DFT results

At the r²SCAN level, Ta2NbP3 (tantalum niobium phosphide) (P-62m) shows a density of 8.476 g/cm3, a ⟨dNN⟩ of 2.431 angstrom, an a of 6.188 angstrom, a c of 3.236 angstrom and a P-site bond length averaged over the 5 nearest neighbours of 2.487 angstrom.
According to HSE06, a free-standing 2D crystal of SnAs2Se4 (remark: doubtful: the step to a band edge, which was taken from another method's bands, may not hold here) has a theoretical band gap of 0.40 eV.